First-principles data

Q: What does PBEsol give for N_O (site 1 of 3) in Ta2O5 [Cmmm, #65] (1/20 substitution)?
A: The ΔE_sub is 5.28 eV.

Q: What does SevenNet-l3i5 (machine-learned potential) give for Cl_O (site 2 of 4) in Ca2GeO4 [P21/c, #14] (1/16 substitution)?
A: The ΔE_sub is 3.06 eV.

Task: estimate the r2SCAN+D3(BJ)-ATM result for Hg_Ga (site 2 of 5) in Ga5Al3N8 [P3m1, #156] (1/15 substitution) (remark: doubtful).
Answer: ΔE_sub 5.58 eV

Task: estimate the r2SCAN result for Sn_As in Ga3AsSb2 [I-4m2, #119] (1/5 substitution).
Answer: ΔE_sub 1.10 eV

Q: What does PBEsol give for Sn_Zr (next to 3 C and 3 N) in Zr3CN2 [P-3m1, #164] (1/12 substitution)?
A: The ΔE_sub is 5.80 eV.

Task: estimate the PET-OMat-S+D3(BJ) (machine-learned potential) result for Cl_Br in CsK3Br4 [Im-3m, #229] (1/16 substitution).
Answer: ΔE_sub -0.37 eV

Task: estimate the MACE-MPA-0+D3(BJ) (machine-learned potential) result for Cl_Se (site 2 of 4) in WSSe [P3m1, #156] (1/12 substitution).
Answer: ΔE_sub 0.15 eV

Q: What does r2SCAN give for Ga_Hg in potarite (PdHg) (1/16 substitution) (remark: doubtful)?
A: The ΔE_sub is -0.51 eV.

Task: estimate the rVV10 result for N substituting for C in C [Fmmm] (1 in 48) (remark: doubtful: the cells may differ in a second way, such as a distortion that only some of them made, so their differences needn't come from the stated change).
Answer: ΔE_sub 0.87 eV

Task: estimate the r2SCAN result for In_Ta in bcc Ta (1/32 substitution) (remark: doubtful: it includes the strain energy of another functional's geometry).
Answer: ΔE_sub 0.23 eV

Q: What does PBEsol give for Ba_Ac in Ac3In [P63/mmc, #194] (1/18 substitution)?
A: The ΔE_sub is 0.09 eV.

Task: estimate the r2SCAN result for Ga_Sn in SnSi3Ge4 [P-43m, #215] (1/4 substitution) (remark: doubtful).
Answer: ΔE_sub -0.26 eV

Q: What does PET-OMat-S (machine-learned potential) give for In_Si (site 2 of 4) in Si6CGe5 [Pmm2, #25] (1/12 substitution)?
A: The ΔE_sub is -0.25 eV.

Q: What does r2SCAN give for Ge_Al in AlSb [P3m1, #156] (1/18 substitution) (remark: doubtful: it includes the strain energy of another functional's geometry)?
A: The ΔE_sub is 1.34 eV.

Q: What does MACE-MPA-0 (machine-learned potential) give for Au substituting for Co in hcp Co [P63/mmc] (1 in 36)?
A: The ΔE_sub is 1.04 eV.

Q: What does vdW-DF-C09 give for Co_V in Ti2VN3 [I4/mmm, #139] (1/5 substitution) (remark: doubtful: it includes the strain energy of another functional's geometry)?
A: The ΔE_sub is 2.95 eV.

Q: What does PBEsol give for Bi_Ti (site 1 of 2) in HfZrTi2S8 [Pm, #6] (1/4 substitution)?
A: The ΔE_sub is 3.93 eV.

Task: estimate the PBEsol result for Ge_Al in PbAl2O4 [Ama2, #40] (1/12 substitution).
Answer: ΔE_sub 5.13 eV

Q: What does r2SCAN+D4 give for Se_N in Li3N [P6/mmm, #191] (+1% biaxial strain in the (0001) plane, 1/8 doping) (remark: doubtful: it includes the strain energy of another functional's geometry)?
A: The ΔE_sub is -0.23 eV.

Task: estimate the r2SCAN result for Sn_Al (4-fold site) in sillimanite (Al2SiO5) [Pnma, #62] (1/8 substitution) (remark: doubtful: it includes the strain energy of another functional's geometry).
Answer: ΔE_sub 6.81 eV

Task: estimate the PBEsol result for Ta_Nb in tetragonal spinel LiZnNbO4 (1/4 substitution).
Answer: ΔE_sub -0.51 eV

Q: What does PBEsol give for Ru_Ir in Zr2IrAuSn2 [R3m, #160] (1/4 substitution)?
A: The ΔE_sub is 1.38 eV.

Q: What does PET-OMat-S (machine-learned potential) give for Si_Ge (next to 3 Ge and 1 Sn) in SnGe2C [R3m, #160] (1/14 substitution)?
A: The ΔE_sub is -0.02 eV.

Task: estimate the PET-OMat-S (machine-learned potential) result for Ta_Mo in WMoSTe3 [P3m1, #156] (1/4 substitution) (remark: doubtful: it includes the strain energy of another functional's geometry).
Answer: ΔE_sub -0.78 eV

Task: estimate the PBEsol result for Ti_Sb in NaLiSbNbO6 [R3, #146] (1/4 substitution) (remark: doubtful: it includes the strain energy of another functional's geometry).
Answer: ΔE_sub -2.81 eV

Q: What does PET-OMAD-S (machine-learned potential) give for Al substituting for Mo (next to 6 Se) in MoSeTe [P-6m2] (1 in 8) (remark: doubtful: it includes the strain energy of another functional's geometry)?
A: The ΔE_sub is 1.73 eV.

Task: estimate the PBEsol result for Cr_Mo in WMoO6 [P4mm, #99] (1/4 substitution).
Answer: ΔE_sub 2.39 eV

Task: estimate the PBE result for Bi_Pb in a sheet of PbFI (+1.5% in-plane biaxial strain, 1 in 8 substituted).
Answer: ΔE_sub 1.59 eV

Q: What does r2SCAN give for Co_Ni in NiCu2 [Fm-3m, #225] (1/8 substitution) (remark: doubtful)?
A: The ΔE_sub is 0.40 eV.

Q: What does PBEsol give for As_Sn (next to 3 Si and 1 Sn) in SiSn [P3m1, #156] (1/12 substitution)?
A: The ΔE_sub is 0.48 eV.

Q: What does r2SCAN give for Si_Al (site 1 of 2) in TiNbRu4Al2 [P4/mmm, #123] (1/8 substitution)?
A: The ΔE_sub is -0.42 eV.

Task: estimate the PBE result for Co_Ni in NiSi2 [Fm-3m, #225] (1/8 substitution).
Answer: ΔE_sub -0.63 eV